DFT results

GaSnRbF6 in P1 was studied in DFT (PBEsol), where its energy of formation equals -2.59 eV/atom.
zinc-blende SiGe in F-43m (under 4.5 GPa pressure) was studied in DFT (PBEsol), where its Poisson's ratio (Hill average) equals 0.253, its longitudinal speed of sound in a polycrystal equals 6.593 km/s, its transverse speed of sound in a polycrystal equals 3.792 km/s and its elastic Debye temperature equals 460.3 K.